* wurtzite AlN, hafnium on the aluminum site neighboring zirconium on the aluminum site, charge -1, spin 1/2, about Cs symmetry, nucleus: Al with 4 N at 1.87 to 1.89 Å, 2.82 Å from the atom with the most spin, mean of 2 alike: HSE (remark: the isotropic part lacks core polarization) ²⁷Al Fermi contact coupling A_iso 0.30 MHz, ²⁷Al dipolar hyperfine coupling b (A∥ = a_iso + 2b) 2.35 MHz
* corundum (Al2O3), hafnium on the aluminum site neighboring zinc on the aluminum site, charge -1, spin 1/2, about C1 symmetry, nucleus: Al with 6 O at 1.85 to 2.00 Å, 3.52 Å from the atom with the most spin: DD-PBE0 on HSE06 geometries (remark: the isotropic part lacks core polarization) ²⁷Al Fermi contact coupling A_iso 24.6 MHz, ²⁷Al dipolar hyperfine coupling b (A∥ = a_iso + 2b) 1.36 MHz